{"compound": "alpha-Ga₂O₃", "space_group": "#167", "system": "point defect Zn_Ga, net charge: +1, number of unpaired electrons: 2", "method": "DFT (PBEsol)", "distance between Zn and its 3 nearest O neighbours [Å]": 1.98, "interatomic distance r between Zn and its 4th–6th closest O atoms [Å]": 2.10}